DFT results

- As substituting for Si at the Σ5 (310)[001] symmetric tilt grain boundary in fluorite NiSi2, substituting for Si 1.1 Å from the boundary plane, one solute atom per 0.92 nm²: r2SCAN (remark: not checked against measurements) E_seg relative to a substitutional site in bulk NiSi₂ (negative if bound) -0.51 eV